First-principles data

Calculations on positive charge carriers (holes) in BaP3 (C2/m, #12) with r²SCAN with spin–orbit coupling (remark: The undoped crystal's own electrons and holes change the coefficient by 10 μV/K or more up to 10¹⁸ per cm³ at 600 K and up to 10¹⁹ at 900 K, and the second set's often at heavier doping and lower temperature too. Those values, of which some even have their sign reversed, hang on the gap, and on giving electrons and holes the same relaxation time. r2SCAN usually makes a gap too narrow. HSE06 gives these bands a gap of 1.16 eV) yield a highest power factor normalised by the relaxation time at room temperature of 18 ×10¹⁰ W/(m K² s), a highest power factor normalised by the relaxation time at 600 K of 36 ×10¹⁰ W/(m K² s) and a highest power factor normalised by the relaxation time at 900 K of 43 ×10¹⁰ W/(m K² s).
With r²SCAN with spin–orbit coupling, we obtain for positive charge carriers (holes) in Al2GaCu3Se6 (C2, #5) (remark: The undoped crystal's own electrons and holes change the coefficient by 10 μV/K or more up to 10¹⁸ per cm³ at 900 K, and the second set's often at heavier doping and lower temperature too. Those values hang on the gap, and on giving electrons and holes the same relaxation time. r2SCAN usually makes a gap too narrow. HSE06 gives these bands a gap of 1.87 eV) a highest power factor normalised by the relaxation time at room temperature of 9.6 ×10¹⁰ W/(m K² s), a highest power factor normalised by the relaxation time at 600 K of 28 ×10¹⁰ W/(m K² s) and a highest power factor normalised by the relaxation time at 900 K of 40 ×10¹⁰ W/(m K² s).
Calculations on free carriers (electrons) in In2CuAgTe4 (I-4, #82) with HSE06 with spin–orbit coupling yield a (S²σ/τ)_max at room temperature subject to abs(S) ≥ 100 μV/K of 1.0 ×10¹⁰ W/(m K² s) and a (S²σ/τ)_max at T = 600 K subject to abs(S) ≥ 100 μV/K of 2.9 ×10¹⁰ W/(m K² s).
Calculations on free carriers (electrons) in Al2MgSi6O16 (P1, #1) with HSE06 with spin–orbit coupling yield a highest power factor normalised by the relaxation time at room temperature of 3.0 ×10¹⁰ W/(m K² s), a highest power factor normalised by the relaxation time at 600 K of 8.4 ×10¹⁰ W/(m K² s) and a highest power factor normalised by the relaxation time at 900 K of 15 ×10¹⁰ W/(m K² s).